Computed values

| formula | symmetry | case | theory | remark | result |
|---|---|---|---|---|---|
| Co5Ga4Al | P4/mmm | +1.5% uniaxial strain along [110], other dimensions held | r2SCAN+rVV10 | - | E<sub>strain</sub> 2.933 meV/atom; σ (uniaxial, tension positive) 5.245 GPa |
| La4Cu4As3P | Imm2 | at 3 GPa | PBEsol | - | volume 20 Å^3/atom |
| Ti<sub>4</sub>PbC<sub>3</sub> | P6<sub>3</sub>/mmc | - | PET-OMAD-S (machine-learned potential) | - | E<sub>form</sub> -0.8 eV per atom |
| Sc<sub>5</sub>AgS<sub>8</sub> | F-43m | ε<sub>biax</sub> = -1% in the (111) plane | SevenNet-l3i5 (machine-learned potential) | - | E<sub>strain</sub> 1.465 meV/atom; average of the two in-plane principal stresses (tension taken as positive) -1.065 GPa |
| Sc<sub>4</sub>RhAu<sub>2</sub>Ga | R-3m | - | MS2 | - | average DOS within approximately ±0.2 eV of the Fermi level 0.604 states/eV per atom |
| W<sub>3</sub>Mo<sub>3</sub>Pt<sub>2</sub> | P-4m2 | +2.4% biaxial strain parallel to (001), zero out-of-plane strain | r2SCAN | - | average DOS within approximately ±0.2 eV of the Fermi level 0.802 states/eV per atom; E<sub>strain</sub> 32.98 meV/atom; average of the two in-plane principal stresses (tension taken as positive) 13.63 GPa |
| LiSmSe₂ | R3̄m | - | PBEsol | - | volume 23 Å^3/atom |
| MgAl<sub>2</sub>GeO<sub>6</sub> | P-3m1 | - | LDA | doubtful: it includes the strain energy of another functional's geometry | E<sub>form</sub> -2.8 eV per atom |
| RhNi<sub>7</sub> | Fm-3m | - | LDA | doubtful: it includes the strain energy of another functional's geometry | E<sub>form</sub> 0.1 eV per atom |
| N | Immm | P = 4.5 GPa | TASK | - | electron effective mass m* 1.50 mₑ |
| Zr<sub>4</sub>SnC<sub>2</sub>Se | P-6m2 | ε<sub>biax</sub> = -2.25% in the (0001) plane | mBEEF | - | average DOS within approximately ±0.2 eV of the Fermi level 0.321 states/eV per atom |
| rutile VO<sub>2</sub> | - | - | vdW-DF-cx | - | net spin moment 0.3 μB per atom |
| PbSnSe<sub>2</sub> | P-1 | - | rev-vdW-DF2 | doubtful | electron effective mass m* 0.12 mₑ |
| Mg<sub>3</sub>Sn<sub>5</sub> | Pmmm | - | LDA | - | volume 24 Å^3/atom |
| Co<sub>2</sub>AlSn<sub>2</sub> | P-3m1 | - | MACE-MPA-0 (machine-learned potential) | - | volume 16 Å^3/atom |
| Ba2TiSnO6 | P4/mmm | P4/mmm order with 67% unlike pairs | r2SCAN | - | energy relative to the ordered Fm-3m structure 7.063 meV/atom |
| InCu<sub>7</sub>O<sub>4</sub> | C2/m | - | PBEsol | - | volume 14 Å^3/atom |
| In<sub>2</sub>PAs | P3m1 | - | PBEsol | - | E<sub>form</sub> 0.0 eV per atom |
| Ce2NiRh5B2 | I4/mmm | - | MACE-MPA-0 (machine-learned potential) | - | E<sub>form</sub> -0.7 eV per atom |
| InAlSb<sub>2</sub> | P3m1 | - | WC | - | electron effective mass m* 0.03 mₑ |
| In<sub>5</sub>GaP<sub>4</sub>Sb<sub>2</sub> | Cm | ε<sub>biax</sub> = -1.6% in the (001) plane | PET-OMat-S (machine-learned potential) | - | volume 28 Å^3/atom |
| BaB<sub>6</sub> | Pm-3m | - | PET-OMat-S (machine-learned potential) | - | K<sub>0</sub> 127 GPa |
| Mg<sub>2</sub>Ge<sub>2</sub>P<sub>3</sub>As | C2 | - | PET-MAD-S 1.6 (machine-learned potential) | - | volume 23 Å^3/atom |
| Sr<sub>2</sub>Ti<sub>2</sub>Sb<sub>2</sub>OF<sub>2</sub> | I4/mmm | ε<sub>biax</sub> = +2% in the (001) plane | SevenNet-0 (machine-learned potential) | - | E<sub>strain</sub> 7.964 meV/atom; average of the two in-plane principal stresses (tension taken as positive) 3.195 GPa |